First-principles data

According to r2SCAN, Al₃FePd₂Ti₃ (space group P6̄2m) has an occupation n_3d per Ti atom of 2.9, a normalized first moment of the occupied Ti 3d projected density of states about EF of -2.08 eV, an occupation n_3d per Fe atom of 6.9, a normalized first moment of the occupied Fe 3d projected density of states about EF of -2.44 eV, an occupation n_4d per Pd atom of 9.3 and a normalized first moment of the occupied Pd 4d projected density of states about EF of -4.03 eV.

At the r²SCAN+rVV10 level, Hf₄MgTe₈ (space group R3̄m) shows a bare Drude plasma energy of 2.86 eV, a minimum principal-axis bare plasma energy ħω_p,min of 1.61 eV, a position of the lowest plasmon resonance of 0.87 eV, an above-plasmon transparency window width of 0.00 eV, an opaque-surface solar absorptance α_sol of 63 % and a visible light transmittance of a 10 nm film of 58 %.

According to r2SCAN, Al₃FeNi₁₂ (space group P4/mmm) has a m(Fe) of 3.20 μB.

According to r2SCAN, Ba3Ga2Sn4 (space group C2/m) has an electronic density of states N(EF) with SO coupling of 0.13 per eV per atom.

According to r2SCAN, Ba₅InMg₄ (space group P4/mmm) has a real part of the dielectric function at 633 nm of -3.0 and an imaginary part of the dielectric function at 633 nm of 13.

According to r2SCAN, Ba3Mg3Sn8 (space group Immm) has an average interband ε₂ between 800 and 2500 nm of 27.

At the r2SCAN level, AuCaO₆Pt₂ (space group Cmmm) shows a width of the hyperbolic region of 0.16 eV and an average interband ε₂ between 800 and 2500 nm of 1.7.

According to r2SCAN, GaMg (space group Pmma) has a 400–700 nm absorption cross section per volume of a sphere in water in the small-particle limit of 9.8 μm²/μm³ and a 700–1350 nm absorption cross section per volume of a sphere in water in the small-particle limit of 0.92 μm²/μm³.

According to r2SCAN, N₂Sr (space group P4₂/mnm) has a dNN(N–N) of 1.25 Å and a minimum strontium–nitrogen bond distance d_min of 2.46 Å.

At the r2SCAN level, AgMg₅Zn₂ (space group I4/mcm) shows an unscreened plasma frequency of 5.29 eV, a vF,rms of 8.69 ×10⁵ m/s, an interconnect figure of merit ρλ of 16.1 ×10⁻¹⁶ Ω m², a lowest free-carrier plasma energy of 5.19 eV, a largest principal plasma frequency of 5.49 eV and a ρ0λ along the best axis of 15.4 ×10⁻¹⁶ Ω m².

According to r2SCAN, F₆NaTeTl (space group P3̄1c) has a minimum tellurium–fluorine bond distance d_min of 2.08 Å, a minimum sodium–fluorine bond distance d_min of 2.31 Å and a minimum thallium–fluorine bond distance d_min of 2.81 Å.

According to r2SCAN, Ni₅P₃Si₂ (space group Pbca) has a R(450 nm) of 49 %, a R(550 nm) of 53 %, a R(633 nm) of 55 % and a R(650 nm) of 55 %.

According to r2SCAN, AuIn₅Y₆ (space group Cmmm) has an electronic density of states N(EF) with SO coupling of 0.68 per eV per atom.

According to r2SCAN, Ba2ScIrO6 (space group Fm-3m) has a wavelength of the dip in R(λ) of 400 nm and a dip reflectance of 10 %.

At the r2SCAN level, Ca₂MgPt₄Sn₃ (space group P4̄m2) shows an electronic DOS at the Fermi energy of 0.51 per eV per atom.

According to r²SCAN+rVV10, AlSe₂Sn (space group I4/mcm) has an electronic DOS at the Fermi energy of 0.29 per eV per atom.

At the r2SCAN level, MnRh₈Y₃ (space group R3m) shows a formation energy of -0.62 eV atom⁻¹.

At the r2SCAN level, P₇Rh₁₂Y₂ (space group P3̄) shows a partial DOS of Y 4d states at EF per eV and Y atom of 0.49, a partial DOS of Rh 4d states at EF per eV and Rh atom of 0.78 and a partial DOS of P 3p states at EF per eV and P atom of 0.29.

At the r²SCAN+rVV10 level, AsSiTe₃ (space group R3̄) shows an occupation n_5s per Te atom of 1.8, an occupied Te 5s band center relative to the valence band maximum of -11.23 eV, an occupation n_5p per Te atom of 4.2 and an occupied Te 5p band center relative to the valence band maximum of -2.83 eV.

At the r²SCAN+rVV10 level, Sr2AcUS6 (space group P21/c) shows an occupation n_3p per S atom of 4.8 and an occupied S 3p band center relative to the valence band maximum of -1.82 eV.

According to r2SCAN, CrIn₃S₆ (space group R3) has a magnetic moment of 0.00 μB/atom.

According to r²SCAN+rVV10, ZnBr₂·2H₂O (space group Immm) has a band-gap shift per unit pressure of 27.6 meV/GPa, a calculated volume deformation potential of the band gap aV of -0.53 eV, a calculated direct band gap deformation potential ∂Eg,dir/∂ln V of -0.53 eV and a bulk modulus under hydrostatic loading of 19.0 GPa.

According to r2SCAN, Ag₃Ga₃Mg (space group R3̄) has a cell volume per atom of 19.0 Å^3/atom.

At the r2SCAN level, MgZnAl3 (space group P21/m) shows a main component Vzz of the EFG tensor at Mg of 0.84 ×10²¹ V/m², a Mg-site field-gradient asymmetry parameter of 0.91, an unsigned quadrupole coupling constant (QCC) of Mg of 4.05 MHz, a maximum magnesium nuclear quadrupole resonance (NQR) frequency of 1.09 MHz, a main component Vzz of the EFG tensor at Zn of -1.82 ×10²¹ V/m² and a Zn-site field-gradient asymmetry parameter of 0.81.